DFT results

Task: estimate the transition-state theory on rev-vdW-DF2//r2SCAN+rVV10 result for tetrakis(dimethylamido)zirconium adsorbed on a full inhibitor layer of bis(dimethylamino)dimethylsilane (bound by SiMe2(NMe2)2 + H* → SiC4H12N* + C2H7N; 2.1 per nm²) on amorphous SiO2 with 4.1 OH/nm² (slab cell with a surface area of 1.45 nm²) (remark: not checked against measurements; one patch of a glass that a learned potential made; the slab has a lower form; with estimated vibrations).
Answer: log10 of the rate constant of molecular desorption in s⁻¹ (150 °C) 12.7